{"formula": "La2Ir2In", "sg": "C2/c", "case": "(11-3) surface", "xc": "DFT (r2SCAN)", "work function [eV]": 3.11}
{"formula": "orthorhombic Nb3SnC", "sg": "Cmcm, no. 63", "case": "(010) face", "xc": "DFT (r2SCAN)", "work function [eV]": 4.34}
{"formula": "orthorhombic Mo2OsB2", "sg": "Pnnm, no. 58", "case": "(031) face", "xc": "DFT (r2SCAN)", "work function [eV]": 4.92}
{"formula": "orthorhombic Pd4SiSb", "sg": "Pnma, no. 62", "case": "(102) face", "xc": "DFT (r2SCAN)", "work function [eV]": 4.56}
{"formula": "CrB-type calcium monosilicide", "case": "(010) face", "xc": "DFT (r2SCAN)", "work function [eV]": 1.90}
{"formula": "triclinic MnFe4Ga", "sg": "P-1, no. 2", "case": "(100) face", "xc": "DFT (r2SCAN)", "work function [eV]": 4.60}
{"formula": "trigonal RhCu2", "sg": "P-3m1, no. 164", "case": "(01-12) face", "xc": "DFT (r2SCAN)", "work function [eV]": 4.72}
{"formula": "UPd5Al2", "sg": "I4/mmm", "case": "(100) surface", "xc": "DFT (r2SCAN)", "work function [eV]": 4.16}
{"formula": "orthorhombic Gd2Pt", "sg": "Pnma, no. 62", "case": "(112) face", "xc": "DFT (r2SCAN)", "work function [eV]": 3.27}
{"formula": "Hf6Zr3N", "sg": "Cmc21", "case": "(100) surface", "xc": "r2SCAN+rVV10", "work function [eV]": 3.18}
{"formula": "orthorhombic Ta4Ga2N", "sg": "Pbam, no. 55", "case": "(101) face", "xc": "r2SCAN+rVV10", "work function [eV]": 3.93}
{"formula": "hexagonal YPt2Zn3", "sg": "P6/mmm, no. 191", "case": "(11-21) face", "xc": "DFT (r2SCAN)", "work function [eV]": 4.05}